First-principles data

LiSc2BiO6 in R3, -2.25% biaxial strain in the (0001) plane by DFT-PBEsol => volume 12 Å³/atom
AlInCaSe4 in I-4 by DFT-HSE06 => volume 30 Å³/atom
VTa2SiC4 in P3m1 by DFT-r2SCAN => volume 12 Å³/atom
Al3CrHg2O8 in R-3m by DFT-r2SCAN => volume 11 Å³/atom
TiMo4Cu in F-43m by r2SCAN-L => volume 16 Å³/atom
Ir2NiCu2Al5 in Cm, +3% biaxial strain in the (010) plane by DFT-PBEsol => volume 15 Å³/atom
Cd4ZnSe5 in I-4 by Stillinger-Weber (force field) => volume 27 Å³/atom
Co4IrTi in F-43m by DFT-PBEsol => volume 12 Å³/atom
Ca2ReRh3 in R-3m by PET-OMat-S (machine-learned potential) => volume 18 Å³/atom
VLuAsO in Pmma by DFT-PBEsol => volume 17 Å³/atom
AlIn6Sb7 in R3m, under uniaxial strain of +1.5% in the [1-100] direction by DFT-r2SCAN => volume 35 Å³/atom
Fe3CrLi4O8 in P2/m, -0.8% equibiaxial strain in (001) by CHGNet 0.3.0 (machine-learned potential) => volume 9 Å³/atom
Zn2Mo in Cmcm by DFT-r2SCAN => volume 15 Å³/atom
Ge4H6Cl10Si4 in P-1 by r2SCAN+D3(BJ) => volume 23 Å³/atom
ordered Mg0.5Zn0.5Te in Pmn21, under uniaxial strain of +1% in the [100] direction by PET-MAD-S 1.6+D3(BJ) (machine-learned potential) => volume 31 Å³/atom
Al5S6 in C2/m by DFT-PBEsol => volume 17 Å³/atom
TiSi3O8 in P2/m, +0.5% equibiaxial strain in (001) by SevenNet-0 (machine-learned potential) => volume 9 Å³/atom
Sn2PdCa in Pnma by DFT-r2SCAN => volume 23 Å³/atom
MnPtCoAl in F-43m by DFT-r2SCAN => volume 13 Å³/atom
Ba2SOCl2 in C2 by DFT (LDA) => volume 27 Å³/atom
NiZr3O in Cmcm, +0.75% equibiaxial strain in (010) by DFT-r2SCAN => volume 16 Å³/atom
Cu2BaSi in Pmmn by MACE-MPA-0 (machine-learned potential) => volume 22 Å³/atom
Ti2MnPt2CoAl2 in P-4m2 by HISS (remark: doubtful) => volume 14 Å³/atom
SrLaBiZrO6 in R3 by BLYP => volume 17 Å³/atom
In5Al3Pd2Ce in Cm, -1.5% equibiaxial strain in (100) by PET-OMat-S (machine-learned potential) => volume 21 Å³/atom
Al5Ni3RhRu in P4mm by PET-OMat-S (machine-learned potential) => volume 13 Å³/atom
PbCd2S3 in P3m1 by DFT-HSE06 => volume 29 Å³/atom
W2Se in C2/m by DFT-r2SCAN => volume 18 Å³/atom
In3Sc4N7 in I4/mmm, I4/mmm chemical order, 19% hetero-pairs by PET-OMat-S+D3(BJ) (machine-learned potential) => volume 12 Å³/atom
CdLi4N2 in C2/m, -1.2% equibiaxial strain in (0001) by DFT-r2SCAN => volume 11 Å³/atom
VCo2PdN in P4/mmm by PET-OMat-S (machine-learned potential) => volume 11 Å³/atom
Pb2In8AsP3 in Pm by DFT-r2SCAN => volume 25 Å³/atom